| compound | symmetry | case | method | remark | formation energy [eV] |
|---|---|---|---|---|---|
| orthorhombic Sc<sub>3</sub>IrO<sub>7</sub> | C222<sub>1</sub> | neutral antisite Sc on the Ir sublattice, 44-atom supercell, elemental reference states | r²SCAN | not the ground state | -5.87 |
| BaAgAl3 | I4mm | neutral Al vacancy (4-fold site), 25-atom cell, from the pure elements | HSE06 | doubtful: it includes the strain energy of another functional's geometry | 0.92 |
| BaPdP | P213 | neutral C interstitial, 24-atom cell, from the pure elements | HSE06 | doubtful: it includes the strain energy of another functional's geometry | 2.81 |
| monoclinic K<sub>2</sub>YBiS<sub>4</sub> | P2/m | neutral K vacancy (site 2 of 2), 32-atom supercell, elemental reference states | r²SCAN | - | 3.61 |